Task: estimate the r²SCAN ΔSCF result for substitutional sulfur on the oxygen site next to substitutional barium on the hafnium site (SO–BaHf) in monoclinic hafnium dioxide (charge +2, on the O site with 3 Hf at 2.04 to 2.14 Å, atom: S with 2 O at 1.65 to 1.66 Å, 4 Hf at 2.47 to 3.31 Å and 1 Ba at 3.14 Å, part of the defect) (remark: such values missed their lab check, which had only other elements).
Answer: S 2p core-level shift with respect to S_O in the 0 charge state 4.93 eV, S 2p initial-state CLS vs. S_O (q = 0) 4.73 eV and final-state contribution to the S 2p core-level shift relative to S on the O site in charge state 0 0.20 eV